- diamond cubic elemental silicon, Zn-As pair (Zn_Si–As_Si), charge 0, spin 1/2, about Cs symmetry, nucleus: Si with 4 Si at 2.36 to 2.37 Å, 3.83 Å from the atom with the most spin, mean of 2 alike: HSE06 hybrid DFT (remark: the isotropic part lacks core polarization) eigenvalue of A(²⁹Si) closest to zero -7.23 MHz, ²⁹Si principal hyperfine coupling constant (intermediate in magnitude) -7.82 MHz, ²⁹Si principal hyperfine coupling constant of largest magnitude -21.3 MHz
- tetragonal (P42/nmc) HfO2 with Al on 6.25% of the cation sites and compensating vacancies on 1.56% of the O sites, with the dopants filling adjacent cation planes in turn, normal to the polar phase's b axis, stress-free, Hf30Al2O63 cell: r2SCAN+rVV10 effective coordination number of Al 4.0, mean Al bond length 1.797 Å, effective coordination number of Hf 6.5, mean Hf bond length 2.128 Å, effective coordination number of O 3.1, mean O bond length 2.097 Å
- MoCl5* + B* → MoCl4* + BCl* step on the (111) surface of Mo: r2SCAN+rVV10//rev-vdW-DF2 (remark: this method puts whole depositions too far uphill) reaction energy relative to isolated adsorbed species, without coadsorbate interactions 0.24 eV
- sinoite (disilicon dinitride oxide), N-F pair (N_O–F_O), charge 0, Cs symmetry, atom: the defect's F, with 2 Si as neighbours: r2SCAN meta-GGA on-site force constant along the stiffest axis (all other atoms fixed) 15.4 eV/Å², second-largest eigenvalue of the single-atom Hessian (all other atoms frozen) 5.29 eV/Å², on-site force constant along the softest direction (all other atoms fixed) 3.71 eV/Å²